First-principles data

HSE06-D3(BJ)//r2SCAN+rVV10 gives the reaction H2Se(g) → SeH* + H* (dissociative adsorption; SeH goes to the In atom and H to the P atom) at two bonded surface atoms (bare In and bare P) on InP(110) clean surface (lateral cell area of 1.47 nm²) (remark: r2SCAN+rVV10 missed its lab check on barriers) an activation energy from the adsorbed state of 0.74 eV, a TS energy vs. separated reactants of -0.32 eV and an energy barrier of the reverse step of 1.22 eV.

LAK with a full core hole on r2SCAN geometries gives an O atom (neighbours In at 2.08 Å (which has 5 O), In at 2.16 Å (5 O), In at 2.23 Å (5 O), In at 2.24 Å (4 O); 2.61 Å from the defect) at an O vacancy (charge 0; the missing O was bonded to 4 In; nearest metals In at 1.7 Å, In at 2.0 Å, In at 2.3 Å, In at 2.7 Å and In at 3.4 Å) in am-In₂O₃ (broadened by 1 eV, energy scale aligned to the experimental peak of ZnO) (remark: such values missed their lab check; a learned potential made the glass) an oxygen K-edge photoabsorption onset (defined by σ reaching 0.25 Mb) of 531.36 eV, an E_centroid (O K-edge XAS, 528–548 eV) of 538.50 eV, an E_peak (O K-edge XAS, peak 1 of 4) of 532.8 eV, an absorption peak position E_peak at the O K edge (peak 2 of 4) of 535.8 eV, an energy of the 3rd of 4 peaks in the O K-edge XAS spectrum of 539.8 eV and an energy of the 4th of 4 peaks in the oxygen K-edge X-ray absorption spectrum of 545.6 eV.

DFT (PBEsol) gives C-substituted perovskite CaTiO₃ (1 C on Ti sites per 8 formula units) (P1, fully optimized at zero pressure) (remark: not checked against measurements) a lowest zone-center optical phonon frequency of the 40-atom cell without LO-TO splitting of 83 cm⁻¹ and a highest Γ-point optical phonon frequency (40-atom cell, without LO-TO splitting) of 1436 cm⁻¹.

HISS predicts that Au on Al's site in wurtzite AlN [P63mc] (net spin 2 μB at charge 0 and 1 μB at charge -1) (remark: such barriers missed their lab check, and real ones can be far lower) has a Marcus barrier for hole capture in charge state -1 of 1.33 eV.